Computed values

Within r2SCAN meta-GGA, Li2SiO3 (C222_1) is found to have a calculated V(dE_g/dV) of -5.72 eV, a dE_g/dP of 65.9 meV per GPa and a calculated change in the minimum direct gap per unit volumetric strain of -5.81 eV.